Calculations on Cu2AgZn in P4mm with DFT-PBEsol yield a bulk modulus B of 134 GPa.
Calculations on tetragonal Cu₂ZnCl₄ (copper zinc chloride) in I4̄2m with GFN1-xTB (tight binding) yield a bulk modulus B of 21 GPa.
With DFT-r2SCAN, we obtain for tetragonal GaIn₄N₅ (gallium indium nitride) in I4/m a bulk modulus B of 192 GPa.
Calculations on CsRb3TlBr5 in P1 with DFT-r2SCAN yield a bulk modulus B of 14 GPa.